DFT results

With HSE, we obtain for CaZnMo2O8 [No. 82] (remark: doubtful: it includes the strain energy of another functional's geometry) a mixing enthalpy with respect to I41/a CaMoO4 and I41/a ZnMoO4 of 32.30 meV per atom.